Calculations on tetragonal (P42/nmc) ZrO2 with Ca on 3.12% of the cation sites and compensating vacancies on 1.56% of the O sites (clamped to the polar phase's (111) plane at -1% biaxial strain, in its own lowest orientation, one quasi-random Zr31CaO63 cell) with r2SCAN+rVV10 yield a mean Bader charge of Ca of 1.58 e, a mean Bader charge of Zr of 2.69 e and a mean Bader charge of O of -1.35 e.
Calculations on an O atom (bonded to 1 In, 1 Ga and 1 Zn; 3.99 Å from the defect) at an O vacancy (charge +2; the missing O was bonded to 1 In and 2 Ga; nearest metals In at 2.5 Å, Ga at 2.6 Å, Ga at 2.8 Å, Zn at 3.3 Å and Zn at 3.3 Å) in low-density non-crystalline InGaZnO₄ (mass density 4.75 g/cm³) with HSE06 on r2SCAN geometries (remark: such values missed their lab check; a learned potential made the glass) yield a quadrupole coupling C_Q of ¹⁷O of 5.35 MHz.
With r2SCAN+rVV10, we obtain for a free-standing (011) film of 5 cation layers cut from monoclinic (P21/c) ZrO2 (bare) (remark: not checked against measurements) a surface stress along the cell's 5.13 Å edge (positive if tensile) of -0.35 N/m, a surface stress perpendicular to the cell's 5.13 Å edge (positive if tensile) of 3.72 N/m and a magnitude of the shear surface stress along the cell's 5.13 Å edge of 0.05 N/m.
Calculations on a C atom (in C3H9Si; bonded to 3 H and Si; one of 3 alike) of the adsorbed product of the step SiMe3(NMe2) → SiMe3* + NMe2* on Ru(0001), with a quarter layer of O in hcp hollows (2×2) (coverage 0.99 per nm²) with r2SCAN ΔSCF on r2SCAN+rVV10 geometries (remark: not checked against measurements; the product may have lower forms) yield an initial-state part of the C 1s shift (relative to C bonded to 3 H and Si in gaseous SiMe3(NMe2), after adding the adsorbate-free surface's work function) of 1.25 eV.
Calculations on the gas-phase dissociative ionization e⁻ + PCl2(SMe) → PCl(SMe)⁺ + Cl + 2 e⁻ with PBE0-D3(BJ)//ωB97X-D3(BJ) (remark: not checked against measurements) yield a thermochemical threshold energy at 0 K of 10.84 eV.
Calculations on adsorbed CF₃ on clean RuAl(110) (molecular adsorption, coverage 1.00 nm⁻²) with r2SCAN+rVV10 (remark: at best metastable, as a reacted form is lower in r2SCAN+rVV10) yield a net Bader charge on the adsorbate of -0.53 e, a work function change on adsorption of 0.45 eV and a magnitude of the adsorbate's Hirshfeld spin moment of 0.00 μB.
Calculations on the reaction AlMe3 → AlMe2* + Me* (AlMe3 = trimethylaluminium) on bare Mo(110) surface (1.12 nm² periodic slab model) with RPBE//r2SCAN+rVV10 (remark: r2SCAN+rVV10 missed its lab check on barriers; a lower path may exist; a lower, reacted state exists) yield an activation barrier (from the adsorbed state) of -0.07 eV.
Calculations on a single gas-phase pair of neutral He and Br atoms (zero of energy at infinitely separated atoms, lowest electronic state obtained) with scalar-relativistic MP2 (remark: not checked against measurements) yield an interaction energy (2.2 Å apart) of 0.260 eV, an interaction energy (2.4 Å apart) of 0.115 eV, an interaction energy (2.6 Å apart) of 0.046 eV and an interaction energy (2.8 Å apart) of 0.014 eV.